Computed values

crystal, space group, theory, formation energy [eV per atom]
Bi5O7F, P-1, r2SCAN+rVV10, -1.45
Rb2TeSe, "Pnma, orthorhombic", r2SCAN+rVV10, -1.08
Fr2LiYbI6, Fm-3m, r2SCAN+rVV10, -1.57
SrFeAlO4, I-4, r2SCAN+U, -2.68
SrRh4As3 (strontium rhodium arsenide), "P4/mmm, tetragonal", DFT-r2SCAN, -0.76
Pb2EuAtF5, "P4/nmm, tetragonal", DFT-r2SCAN, -2.72
La-Y-Ni compound La2YNi, "Pnma, orthorhombic", DFT-r2SCAN, -0.16
Sc4Rh7Si6 (scandium rhodium silicide), "Im-3m, cubic", DFT-r2SCAN, -1.11
Hf6Ge2B, P-62m, DFT-r2SCAN, -0.63
La-Mg-Ru-Cu compound La2Mg4RuCu, "Amm2, orthorhombic", DFT-r2SCAN, -0.19
SrCa2Ag3, P4/mmm, DFT-r2SCAN, -0.26
Ni3MnSe8, R-3m, r2SCAN+rVV10, -0.39
Y2Ag3MgSe6, C2/m, DFT-r2SCAN, -1.14
Ca-Rh-Pd-Sn compound CaRhPdSn, "F-43m, cubic", DFT-r2SCAN, -0.59
Mg-Pd-Zn compound MgPdZn3, "P21/m, monoclinic", DFT-r2SCAN, -0.31
Sr8AsP3Br4, "R-3m, rhombohedral", r2SCAN+rVV10, -1.83